GaInO$_3$ (space group R3c, no. 161), +1.6% biaxial strain in the (11-20) plane, other dimensions held | DFT (PBEsol) | elastic strain energy 5.934 meV atom⁻¹ | average of the two in-plane principal stresses (tension taken as positive) 5.631 GPa
Au$_4$P$_{10}$Pb (space group R3m, no. 160) | WC (remark: doubtful: it includes the strain energy of another functional's geometry) | formation energy from the elements -0.11 eV atom⁻¹